elementary step CH3N(CH2)CH3* → CH3N(CH2)CH2* + H* at the Al/Rh-terminated (110) surface of RhAl / harmonic transition-state theory on r²SCAN+rVV10//rev-vdW-DF2 (remark: the same calculation in rev-vdW-DF2 missed its lab check on barriers) / log10 of the forward rate constant in s⁻¹ (200 °C) 6.5 / log10 of the forward rate constant in s⁻¹ (300 °C) 7.6 / log10 of the forward rate constant in s⁻¹ (400 °C) 8.4 / log10 of the backward rate constant in s⁻¹ (300 °C, per site at unit coverages) 5.9
Ru + La system (two neutral atoms in free space), lowest electronic state found, head-on collision, by centre-of-mass energy / scalar-relativistic MP2 (remark: not checked against measurements; less sure, as one determinant describes the pair poorly; far from CCSD(T), as second order isn't enough) / distance of closest approach (at 1 eV) 1.652 Å / distance of closest approach (at 3 eV) 1.618 Å
diamond cubic Si, Cu_Si defect, charge 0, spin 1/2, about Cs symmetry, nucleus: Si with 4 Si at 2.36 to 2.37 Å, 3.87 Å from the atom with the most spin, mean of 2 alike / r²SCAN on HSE06 geometries (remark: not the lowest state that a search found; not HSE06's ground state; may be spin-contaminated; sensitive to the k-mesh) / net spin on the atom (in its Voronoi cell) 0.022 electrons
cleavage of the Y–O bond by aqueous HF2⁻ in the YCl2(H2O)-OY(OH)2(H2O) cluster model of Y2O3, 3 further explicit waters, etchant at 1 mol/L, a path on which the metal first binds the new group / ωB97M-V/C-PCM//B3LYP-D4 (remark: this method missed its lab check; includes the metal's uptake of water; the metal may hold too few waters; forms with a further bridge, which can be much lower, were left out) / Gibbs energy of the third intermediate relative to the separated reactants (with the bond whole and a new group other than water on the metal, 25 °C) -199.4 kJ/mol / Gibbs energy of the fourth transition state relative to the separated reactants (Y-O breaks, 25 °C) -189.2 kJ/mol / Gibbs energy of the product complex relative to the separated reactants (25 °C) -183.4 kJ/mol
unmodified molybdenum (110), ordered monolayer of the carboxylic acid C5H10O2 (R-COOH → RCOO* + ½ H2, R = butyl), 3.58 molecules per nm², 1 per cell / rev-vdW-DF2 (remark: this kind of calculation missed its lab check; such changes were mostly too negative; a carboxylate has bent over, and binds through its carbon too) / change in work function on coating -0.94 eV
a free-standing (001) film of 4 cation layers cut from polar orthorhombic (Pca21) ZrO2, polar axis c, with 2 × (O replaced by 2 F) on each face per 27 Å² cell, faces named by its polarization as cut / one-shot HSE06 on r²SCAN+rVV10 orbitals and geometries (remark: not checked against measurements; the film left that phase as it relaxed, and what it became depends on the search) / excess energy per surface area (mean of both faces, relative to the crystal and free HF and H2O at 0 K) -1.502 J/m² / energy relative to the bulk monoclinic (P21/c) phase and free HF and H2O at 0 K -563.4 meV per cation
wurtzite AlN (P6_3mc), N_i-H_i, charge 0, atom: Al with 5 N at 1.87 to 2.10 Å, 1.9 Å from the defect / r²SCAN ΔSCF (remark: such values missed their lab check, which had only other elements) / core-level Al 2p binding-energy shift (relative to the perfect crystal) 0.07 eV / initial-state part of the Al 2p shift (relative to the perfect crystal) 0.07 eV / final-state (screening) part of the Al 2p shift (relative to the perfect crystal) 0.00 eV
EtOH adsorbed on amorphous Al2O3 with 7.2 OH per nm², coverage 0.90 per nm², intact / r²SCAN+rVV10 (remark: one small patch, and a learned potential made the glass; the surface is metastable, as it has a lower form) / deformation energy of the surface 0.37 eV / deformation energy of the adsorbate 0.04 eV / interaction energy of the deformed adsorbate and surface -1.57 eV / nonlocal dispersion term of the adsorption energy -0.24 eV
WSi2, (3 3 -2) surface, C11b structure, unreconstructed, vicinal to (110), lowest-energy edge termination in PBEsol at midway chemical potentials, whose least coordinated atom is Si with 5 neighbours, with 1 more Si atom per period than the crystal and its terraces would have / DFT-PBEsol (remark: not checked against measurements) / work function 4.40 eV
uncoated Cu2O(111) substrate, ordered monolayer of the sulfonic acid C4H10O3S (R-SO3H → RSO3* + H*, R = butyl, H* on a surface anion), 4.84 molecules per nm², 3 per cell / BEEF-vdW on rev-vdW-DF2 geometries (remark: this kind of calculation missed its lab check; such changes were mostly too negative; a non-stoichiometric surface may be more stable; not every molecule is bonded to the surface; protons moved, so the layer isn't quite the equation's product; includes a rearrangement of the surface) / change in work function on coating (the step in the vacuum level, with no band bending) -1.29 eV
gas-phase dissociative ionization e⁻ + HfCp(NH2)2 → HfCp(NH2) + NH2⁺ + 2 e⁻ / r²SCAN-D4//ωB97X-D3(BJ) (remark: not checked against measurements) / thermochemical threshold energy at 0 K 15.53 eV
alpha-quartz SiO2, V_Si-Zr_Si, charge -1, spin 1/2, about C1 symmetry, nucleus: O with 1 Si at 1.59 Å and 1 Zr at 2.10 Å, part of the defect, 2.66 Å from the atom with the most spin / DFT-HSE06 / isotropic ¹⁷O hyperfine coupling a -6.72 MHz / axial ¹⁷O hyperfine coupling b (A∥ = a + 2b) -4.53 MHz / quadrupole coupling eQVzz/h of ¹⁷O -3.74 MHz / field-gradient asymmetry η 0.30 / net spin on the atom (in its Voronoi cell) 0.024 electrons / net s spin on the atom (in its PAW sphere) 0.001 electrons
the aqueous half-reaction [WO2(OH)2(H2O)2] + e⁻ ⇌ [WO(OH)4(H2O)]⁻ / LC-ωPBE-D3(BJ)/SMD//B3LYP-D4 with no outer waters and a literature proton hydration energy (remark: the same calculation in ωB97M-V/SMD missed its lab check; the method's mean absolute error on like measurements is 0.44 V) / standard reduction potential vs SHE -0.69 V
monoclinic-phase HfO2(010) capacitor with W(110) electrodes and 5.6 excess O atoms per nm², W atom (bonded to 2 O at 2.11 to 2.18 Å and 7 W at 2.64 to 3.23 Å; in the electrode's outer plane) in a stack / DFT-r2SCAN (remark: one small model of the interface) / Bader charge of W (ground state) 0.62 e
one H atom replacing O in a Mo(110)/m-HfO2(010)/Mo(110) heterostructure enriched in O by 5.6 atoms/nm², 9.8 Å from the electrode's outer plane at interface 1, in the monoclinic HfO2, at a site bonded to 3 Hf, 9.4×10¹³ per cm² / LAK (remark: one site in one model; not checked against measurements) / formation energy at the electrode's Fermi level (against H2 molecules and O2 molecules) 5.27 eV
MoF6 adsorbed on a bare CoSi2(111) slab with a Si-Co-Si surface trilayer, coverage 0.91 per nm², intact / r²SCAN+rVV10 (remark: partly dissociated, with a bond stretched by over 18%; distant slab atoms move, so it may depend on the cell's size; at best metastable, as a reacted form is lower in r2SCAN+rVV10) / shortest bond from adsorbate F to surface Si 1.69 Å / largest change in Mo-F bond length on adsorption 0.414 Å
amorphous indium gallium zinc oxide with an atomic ratio of In:Ga:Zn = 2:1:2, Zn atom (bonded to 4 O; 3.60 Å from the defect) at interstitial H (charge +1; as a hydroxyl; nearest metals In at 2.5 Å, Zn at 2.7 Å, In at 2.8 Å, Ga at 2.9 Å and In at 3.1 Å) / DFT-r2SCAN (remark: not checked against measurements; a learned potential made the glass; without the cell's charged background, about 0.2 eV higher per unit of positive charge; with the core hole its sign may differ) / initial-state Zn 1s binding-energy shift (relative to its element's mean in the defect-free film) 0.14 eV / initial-state Zn 1s binding-energy shift (relative to the same atom without the defect) 0.04 eV
Al/Ir-terminated IrAl(110) with adsorbed CH3C(O)CHC(CH2)O / r²SCAN+rVV10//rev-vdW-DF2 (remark: the same calculation in rev-vdW-DF2 missed its lab check) / formation energy (against CH4(g), H2O(g) and H2(g)) 4.63 eV
interstitial H near the interface of Si3N4 on the polar faces of Al0.25Ga0.75N, 3.6 Å into the Al0.25Ga0.75N from interface 1, the metal face, (0001), of Al0.25Ga0.75N against Si3N4, bonded to 1 N at charge +1, bonded to 1 Al + 2 Ga at charge -1 / HISS (remark: one site in one model; the H stays a proton, with its electrons on the stack's own atoms; its depth differs with its charge; the same calculation in HSE06 missed its lab check) / effective correlation energy U (charge 0) -0.96 eV
cubic PtAl (P2_13), free-standing 0.84 nm thick (111) film, 12 atomic layers, unlike faces with the top one Pt-terminated and cut 0.87 Å above the next Al layer, 300 K, current along [1-21] / PBEsol on rescaled r²SCAN geometries (remark: not checked against measurements) / ballistic conductance per width (Fermi level shifted by -0.2 eV) 3.80 G₀/nm / ballistic conductance per width (Fermi level shifted by -0.1 eV) 3.55 G₀/nm / ballistic conductance per width (Fermi level shifted by +0.1 eV) 2.15 G₀/nm / ballistic conductance per width (Fermi level shifted by +0.2 eV) 2.45 G₀/nm
SiH2I2 adsorbed on bare Ru(0001), coverage 0.99 per nm², reacted: split into Si (on Ru), 2 × H (on Ru) and 2 × I (on Ru), 2 Si-H and 2 I-Si bonds opened / r²SCAN+rVV10 (remark: this method missed its lab check) / reactive adsorption energy from the gas (negative if exothermic) -6.29 eV
GaN(0001), with three F for every four top Ga atoms, etch step *GaF2 + *N + HF(g) + HF(g) → *GaF2-F + *N-H + HF(g) (HF splitting its H-F bond over GaF2 and N, with a second HF as the proton's relay), 1.05 nm² cell / RPBE//r²SCAN+rVV10 (remark: not checked against measurements; the polar slab has an unscreened field) / co-adsorption energy of both molecules before reaction (negative if bound) -1.09 eV
cubic CoSi (P2_13), free-standing 1.27 nm thick (111) film, 20 atomic layers, unlike faces with the top one Co-terminated and cut 0.71 Å above the next Si layer, 300 K, current along [1-21] / DFT-r2SCAN (remark: not checked against measurements; magnetic here, unlike the bulk, perhaps spuriously; functionals differ widely on its moments) / ballistic conductance per width (Fermi level shifted by -0.2 eV) 2.41 G₀/nm / ballistic conductance per width (Fermi level shifted by -0.1 eV) 1.55 G₀/nm / ballistic conductance per width (Fermi level shifted by +0.1 eV) 1.35 G₀/nm / ballistic conductance per width (Fermi level shifted by +0.2 eV) 3.01 G₀/nm
H-covered Ge(110) with one adatom bound to each topmost Ge, etch step (*Ge)(*GeH)2GeH + H2(g) → (*Ge)(*GeH)GeH2 + *GeH2 (H2 breaking the Ge-Ge chain bond), 1.36 nm² cell / HSE06-D3(BJ)//r²SCAN+rVV10 with a ωB97M-V cluster correction (remark: r2SCAN+rVV10 missed its lab check on barriers) / activation barrier (from the adsorbed state) 3.00 eV / transition-state energy (relative to the separated reactants) 2.96 eV / reverse barrier 2.12 eV